Simulation summary

Task: estimate the r2SCAN + spin-orbit coupling result for holes in As2SeS2 (R-3m) (remark: The undoped crystal's own electrons and holes change the coefficient by 10 μV/K or more up to 10¹⁹ per cm³ at 900 K, and the second set's often at heavier doping and lower temperature too. Those values hang on the gap, and on giving electrons and holes the same relaxation time. r2SCAN usually makes a gap too narrow. HSE06 gives these bands a gap of 1.16 eV).
Answer: Seebeck coefficient at 600 K and a carrier concentration of 1e+18 cm⁻³ 697 μV/K, Seebeck coefficient at 600 K and a carrier concentration of 1e+19 cm⁻³ 504 μV/K, Seebeck coefficient at 600 K and a carrier concentration of 1e+20 cm⁻³ 309 μV/K and Seebeck coefficient at 600 K and a carrier concentration of 1e+21 cm⁻³ 134 μV/K